| Compound | Space group | System | Functional | Remark | Result |
|---|---|---|---|---|---|
| gas-phase abstraction Ru(PhEt)(chd) + CH3 → Ru(cyclo[CH2CHCHCHCHCH])(PhEt) + CH4 | - | PhEt: ethylbenzene, chd: 1,3-cyclohexadiene | r²SCAN-D4//ωB97X-D3(BJ) | the same calculation in ωB97M-V missed its lab check on transition metals' reaction enthalpies | enthalpy of reaction at 298 K -75.5 kJ mol⁻¹ |
| gallium zinc oxide (amorphous, 1 Ga per 1 Zn) | - | Ga atom (bonded to 4 O; 2.90 Å from the defect) at interstitial H (charge +1; as a hydroxyl; nearest metals Ga at 2.4 Å, Ga at 2.4 Å, Ga at 2.9 Å, Ga at 3.1 Å and Ga at 3.7 Å) | LAK on r²SCAN geometries | such values missed their lab check; a learned potential made the glass | ⁷¹Ga C_Q -17.1 MHz |
| Hf0.5Zr0.5O2 in the monoclinic P21/c structure with 4.69% O-site vacancies, uncompensated | - | fully relaxed, single Hf16Zr16O61 SQS | PBEsol | not checked against measurements | mean static dielectric constant at fixed strain 20.1; average high-frequency dielectric constant ε∞ 5.99; lowest principal static dielectric constant at constant strain 16.4; intermediate principal static dielectric constant (strain-clamped) 20.5; largest principal static relative permittivity ε^S 23.3 |
| Co(CO)(NO)⁺ + PF3 dissociation channel of isolated Co(CO)(NO)(PF3)⁺ | - | - | ωB97M-V//ωB97X-D3(BJ) | not checked against measurements; spin-contaminated | 0 K dissociation energy 1.02 eV |
| electron-impact fragmentation of TiF3(NH3) gas into the cation TiF2(NH3)⁺ and the atomic anion F⁻ | - | - | r²SCAN-D4//ωB97X-D3(BJ) | not checked against measurements | thermochemical reaction threshold ΔE(0 K) 9.23 eV |
| zirconium nitride | #225 | free-standing (111) nanofilm (thickness 0.4 nm), 3-layer slab, Zr-terminated on both sides | r²SCAN | not checked against measurements; magnetic here, unlike the bulk, perhaps spuriously | E − E_bulk per atom (0 K, μ of excess atoms set to that of metallic Zr) 0.682 eV per atom; excess energy normalised by nominal surface area (T = 0 K, extra atoms referred to zirconium metal) 1.80 J/m² |
| gaseous Ru(CO)(PF3) | - | name: carbonyl(trifluorophosphine)ruthenium | binary-encounter-Bethe (BEB) theory on Hartree-Fock orbitals with an ωB97M-V threshold | not checked against measurements; Hartree-Fock's electronic state may differ from DFT's; a ground state's spin is unsure | peak total electron-impact ionisation cross-section 13.8 Å²; electron kinetic energy at the ionisation cross-section peak (E_peak) 94 eV |
| isolated Y⁰–Tl⁰ atom pair | - | head-on impact, CM-frame energies, lowest electronic state obtained | scalar-relativistic Hartree-Fock | not checked against measurements | turning-point distance for a collision energy of 300 eV 0.985 Å; turning-point distance for a collision energy of 1000 eV 0.734 Å; turning-point distance for a collision energy of 3000 eV 0.532 Å |
| rutile-phase TiO2 with 1 substitutional Zr on the Ti sublattice per 8-formula-unit supercell | - | epitaxial (001) film, -2% misfit strain, C2/m phase, ideal rutile frame with a ≤ b | PBEsol | not checked against measurements | a-axis lattice constant 4.542 Å; b-axis lattice constant 4.542 Å; lattice parameter c 3.021 Å; V per formula unit 31.15 Å³; largest deviation of α, β or γ from 90° 0.8 degrees |
| zincblende silicon carbide | - | silicon-site iron (FeSi), chemical potentials referenced to the elemental phases | rev-vdW-DF2 with HSE06 band edges | not checked against measurements | ΔHf (EF = E_VBM + Eg/2) 3.40 eV; most stable charge state with the Fermi level at midgap 0.00 e |
| electron-induced ion-pair dissociation of gaseous CF3CH2CF3 into CF3⁻ and rearranged CF3CH2⁺ | - | parent molecule: 1,1,1,3,3,3-hexafluoropropane | ωB97M-V//ωB97X-D3(BJ) | not checked against measurements | thermochemical reaction threshold ΔE(0 K) 11.27 eV |
| clean α-Al2O3(0001) | - | surface Al atom (bonded to 3 O, and to O of the adsorbate; 0.2 Å above the adsorbate-free surface's top heavy atom) beside reacted SiMe3(OMe) (split into C3H9OSi (on Al and O) and CH3 (on Al)), adsorbed at a surface density of 0.73 × 10¹⁴ per cm² | PBEsol ΔSCF on r²SCAN+rVV10 geometries | its lab check passed, but had no case like this; other products may be lower | XPS chemical shift of Al 2p3/2 from the substrate component -0.07 eV |
| reaction Rh(acac)3(g) + 15/2 H2(g) → Rh(s) + 6 CO(g) + 9 CH4(g) | - | acac: acetylacetonate | rev-vdW-DF2 | this method missed its lab check, putting depositions too far uphill | electronic energy change of the reaction, ΔE -0.21 eV; Gibbs free energy of reaction at 200 °C and 1 bar partial pressure of each gas -5.34 eV; Gibbs free energy of reaction at 300 °C and 1 bar partial pressure of each gas -6.47 eV; Gibbs free energy of reaction at 400 °C and 1 bar partial pressure of each gas -7.57 eV |
| the reaction SiH2I2* → SiHI2* + H* on Si-terminated C49-TiSi2(021) (axes a < c < b) | - | - | harmonic transition-state theory on RPBE//rev-vdW-DF2 | the surface itself rearranges; it probably has a faster way to split; the saddle is mainly another motion than the bond's breaking; further bonds break past the saddle | log10 kb (s⁻¹ per site, unit coverages) at 300 °C 5.5 |
| an extra Al atom in borosilicate glass with four B to 15 Si | - | charge +1, mean over cells | HSE06 on r²SCAN geometries | not checked against measurements; the glass is a bond-switching model | overall barrier to travel 10 Å from the most stable position 2.67 eV |
| Cu | Fm-3m | Mn-N pair (Mn on Cu's site and interstitial N), 108-site supercell, 4.05 Å apart, sharing 1 host neighbour, N beside 6 Cu | r²SCAN | - | V_rel(pair) − ΣV_rel(isolated defects) -0.1 Å³; largest displacement among the host lattice atoms 0.14 Å; Mn Bader charge 0.72 e; shortest Mn-Cu interatomic distance 2.51 Å; distance of the manganese atom from its nominal lattice position 0.03 Å; N Bader charge -1.21 e |